First-principles data

crystal & space group & functional & result & experimental value \\
\hline
orthorhombic TbCoSi$_{2}$ & Cmcm, #63 & r²SCAN & CIE L* 69; redness (a*) 1; CIELAB b* 0.00; metric chroma C*$_{ab}$ 1 & - \\
BiHgO2Br & P21/m & r²SCAN+rVV10 & in-plane electron mass 1.2 mₑ; density of states effective mass for electrons 0.80 mₑ; effective density of states in the conduction band at 300 K 1.8e+19 per cm³; CB1–CB2 separation 1.14 eV; effective mass of a hole (m*$_{h}$) 2.1 mₑ; hole effective mass parallel to the layers 2.2 mₑ & - \\
orthorhombic Zn$_{2}$I$_{3}$Br & Pmm2, #25 & r²SCAN+rVV10 & mean Zn Bader volume 15.1 Å3; mean I Bader volume 45.0 Å3; mean Br Bader volume 37.3 Å3 & - \\
monoclinic Mn$_{4}$In$_{4}$Se$_{5}$S$_{5}$ & Cm, #8 & r²SCAN+rVV10 & d$_{NN}$(In–S) 2.39 Å; d$_{NN}$(In–Se) 2.49 Å; d$_{NN}$(Mn–S) 2.56 Å & - \\
trigonal AgGaP$_{2}$Se$_{6}$ & P$\bar{3}$1c, #163 & r²SCAN & r2SCAN band gap without spin-orbit coupling 0.82 eV & AgGaP2Se6 (β, trigonal): band gap 1.91 eV \\
orthorhombic ScGaAl & Pnma, #62 & r²SCAN & ΔE$_{f}$ -0.6 eV/atom & - \\
tetragonal ZrFeCoSi$_{2}$ & I$\bar{4}$m2, #119 & r²SCAN & EFG V$_{zz}$ (Co) 0.58 ×10²¹ V/m²; Co quadrupolar asymmetry parameter η$_{Q}$ 0.00; size of the Co NMR quadrupolar coupling C$_{Q}$ 5.85 MHz; highest NQR transition frequency for Co 1.25 MHz; EFG V$_{zz}$ (Si) 1.59 ×10²¹ V/m²; Si quadrupolar asymmetry parameter η$_{Q}$ 0.52 & - \\
rhombohedral La$_{2}$Mg$_{12}$Ag$_{5}$ & R$\bar{3}$m, #166 & r²SCAN & Re(ε) at 633 nm -13; imaginary permittivity ε″ at 633 nm 16 & - \\
AgGa2Al6 & C2/c & r²SCAN & average volume per atom 18 A^3/atom & - \\
LiAgF6 & R-3 & r²SCAN with spin–orbit coupling & energy separation of the spin-split valence bands 0.00 meV; valence-band spin-splitting constant 0.00 eV Å; conduction-band spin splitting 0.00 meV; conduction band spin splitting parameter α$_{c}$ 0.00 eV Å & - \\
monoclinic Ru(NH$_{3}$)$_{2}$(NO)Cl$_{3}$ & P2$_{1}$/c, #14 & r²SCAN+rVV10 shifted to the HSE06 gap & direct absorption onset at α = 1 μm⁻¹ 3.66 eV; calculated absorption onset energy minus bandgap 0.21 eV; direct absorption onset at α = 10 μm⁻¹ 4.37 eV; α$_{dir}$(589 nm) 0.00 per μm; theoretical maximum power conversion efficiency of a 0.5 μm thick solar cell from direct absorption 0.7 % & - \\
orthorhombic Pt$_{5}$Cu$_{2}$Si & Pbam, #55 & r²SCAN & unscreened free-electron (Drude) plasma energy 4.06 eV; minimum unscreened plasma energy over polarizations 3.67 eV; ħω of the lowest plasmon 18.77 eV; −Re(ε)/Im(ε) at a wavelength of 633 nm 0.37; absorptance averaged over the solar spectrum in the opaque limit 35 %; visible light transmittance of a 10 nm film 24 % & - \\
tetragonal La$_{2}$Ga$_{2}$Sn & P4/mbm, #127 & r²SCAN & Bader partial charge averaged over La sites 1.30 e; Bader partial charge averaged over Ga sites -0.92 e; Bader partial charge averaged over Sn sites -0.76 e & - \\
La2Au5Ge3 & Ibam & r²SCAN & bulk resistivity times mean free path along the axis where the product is largest 23.4 ×10⁻¹⁶ Ω m² & - \\
MgHfZr2 & P4/mmm & r²SCAN & reflectance at a wavelength of 450 nm 59 %; reflectance at a wavelength of 550 nm 59 %; reflectance at a wavelength of 633 nm 61 %; reflectance at a wavelength of 650 nm 61 % & - \\
orthorhombic Cs$_{2}$Li$_{2}$HfSe$_{4}$ & C222, #21 & r²SCAN+rVV10 & mean Cs Bader volume 38.8 Å3; mean Li Bader volume 3.9 Å3; mean Hf Bader volume 15.5 Å3; mean Se Bader volume 44.6 Å3 & - \\
Ca2PtScO6 & P21/c & HSE06 & calculated lowest direct bandgap 0.78 eV & - \\
triclinic C$_{10}$H$_{10}$F$_{3}$NO$_{7}$ & P$\bar{1}$, #2 & r²SCAN+rVV10 & number of 2p electrons per nitrogen atom in filled states 3.7; occupied N 2p band center relative to the valence band maximum -4.99 eV; number of 2p electrons per fluorine atom in filled states 5.2; occupied F 2p band center relative to the valence band maximum -5.28 eV & - \\
orthorhombic Sc$_{3}$IrGe$_{2}$ & Pnma, #62 & r²SCAN & bulk resistivity times mean free path along the axis where the product is largest 69.9 ×10⁻¹⁶ Ω m² & - \\
monoclinic Cu$_{2}$AuF$_{6}$ & C2/c, #15 & HSE06 & calculated band gap 2.8 eV & - \\
tetragonal La$_{2}$Pd$_{3}$Zn$_{4}$In & P$\bar{4}$m2, #115 & r²SCAN & shear modulus G 17.6 GPa; Young's modulus 49.7 GPa; lateral contraction ratio ν 0.41; ρ 8.05 g/cm³; inverse volume compressibility 90.0 GPa; A$_{U}$ 1.1 & - \\
monoclinic Na$_{3}$FeIn$_{2}$O$_{6}$ & C2/m, #12 & r²SCAN+U & avg. spin mag. moment per Fe (own + induced) 5 μB & - \\
hexagonal Mg$_{3}$RhIn$_{3}$Ge$_{2}$ & P$\bar{6}$2m, #189 & r²SCAN & Bader partial charge averaged over Mg sites 1.57 e; Bader partial charge averaged over Rh sites -1.74 e; Bader partial charge averaged over In sites 0.07 e; Bader partial charge averaged over Ge sites -1.60 e & - \\
tetragonal MgPd$_{2}$Zn & P4/mmm, #123 & r²SCAN & number of 4d electrons per palladium atom in filled states 9.6; palladium 4d band centre (filled states only, Fermi level at zero) -3.34 eV; number of 3d electrons per zinc atom in filled states 10; zinc 3d band centre (filled states only, Fermi level at zero) -7.47 eV & - \\